Computed values

| Formula | Symmetry | Functional | Field gradient Vzz (In) [×10²¹ V/m²] | Field gradient's asymmetry (In) | Quadrupole coupling size (In) [MHz] | Highest NQR line (In) [MHz] |
|---|---|---|---|---|---|---|
| triclinic Sn5In | No. 2 | r²SCAN | -5.81 | 0.24 | 109 | 18.0 |